Calculated properties

Task: estimate the r²SCAN result for a substitutional vanadium impurity at the molybdenum site in cubic Mo<sub>3</sub>Al (No. 223) (chemical potentials bounded by the elemental phases or spontaneous vacancy formation, competing compounds not considered) (remark: not checked against measurements).
Answer: heat of solution of bulk vanadium at the Mo-rich limit -0.18 eV and heat of solution of bulk vanadium at the Al-rich limit -0.52 eV